DFT results

r2SCAN+D3(BJ)-ATM run on Cu3 In2 O6 Sc1 (010) in C2/m, #12, 14.8 Å film finished: E_surf = 1.21 J m-2
MACE-MPA-0 (machine-learned potential) run on Bi4 Ni3 (001) in C2/m, #12, 10.9 Å film finished: E_surf = 0.27 J m-2
optB88-vdW run on C1 Cr2 N1 Nb2 (110) in P4mm, #99, 4.3 Å film (remark: doubtful: it includes the strain energy of another functional's geometry) finished: E_surf = 2.27 J m-2
r2SCAN run on Hf1 N3 Nb1 Zr1 (112̄0) in P3m1, #156, 8.0 Å film (remark: doubtful: it includes the strain energy of another functional's geometry) finished: E_surf = 2.64 J m-2